First-principles data

compound & symmetry & case & method & result \\
\hline
ordered Hg$_{0.6}$Zn$_{0.4}$Te & C2, No. 5 & Ga at the Hg position (site 2 of 2), 1 out of 9 & MACE-MPA-0 (machine-learned potential) & substitution energy 0.0 eV \\
Na$_{3}$Cu$_{3}$P$_{2}$Se$_{4}$S$_{4}$ & P1, No. 1 & - & DFT (r2SCAN) & volume 22 Å³ per atom \\
LuCuAs$_{2}$ & P4/nmm, No. 129 & Co at the Cu position, 1 out of 8 & DFT (r2SCAN) & density of states within about 0.4 eV of the Fermi level 0.249 states/eV per atom; spin polarisation near the Fermi level -12.78 %; net spin moment of the cell 2.292 μB; largest spin moment on one atom 1.875 μB \\
anti-K2NiF4-type K$_{4}$OBr$_{2}$ & - & (100) slab, 5.1 Å thick film & DFT-PBEsol & ionization energy 2.7 eV \\
TiTaAl$_{2}$ & P4/mmm, No. 123 & neutral Ta vacancy defect, 32-site supercell & DFT (r2SCAN) & mean outward shift of the defect site's first shell of neighbours -0.012 Å; largest shift of a host atom 0.018 Å \\
YSc$_{2}$Rh$_{3}$ & P4/mmm, No. 123 & Ir at the Rh position (13-fold site), 1 out of 12 & HSEsol & density of states within about 0.4 eV of the Fermi level 0.285 states/eV per atom \\
Fe$_{4}$Co$_{3}$Ni$_{9}$ & P$\bar{4}$m2, No. 115 & Pd at the Ni position (site 3 of 5), 11.1% Pd doping & PBEsol+DMFT & largest lasting moment of a d shell in the paramagnet 2.623 μB; largest instantaneous moment of a d shell 2.808 μB \\
Sc$_{5}$PSe$_{4}$ & I4/m, No. 87 & I at the Se position, 1 out of 12 & DFT (LDA) & density of states within about 0.4 eV of the Fermi level 0.535 states/eV per atom \\
Cr3Si-type Mo$_{3}$Si & - & Pt at the Si position, 1 out of 8 & MACE-MPA-0 (machine-learned potential) & substitution energy 0.9 eV \\
InGa$_{3}$BP$_{5}$ & R3m, No. 160 & (11$\bar{2}$0) slab, 7.6 Å thick film & DFT (r2SCAN) & electron affinity 4.2 eV \\
Mg$_{4}$Zn$_{3}$Cd$_{3}$Se$_{8}$Te$_{2}$ & Cm, No. 8 & - & SevenNet-l3i5+D3(BJ) (machine-learned potential) & volume 27 Å³ per atom \\
Ca$_{6}$ZrSe$_{8}$ & Fm$\bar{3}$m, No. 225 & - & hybrid DFT (HSE06) & calculated widest gap near the Fermi level 2.567 eV; calculated gap between filled and empty levels 2.567 eV \\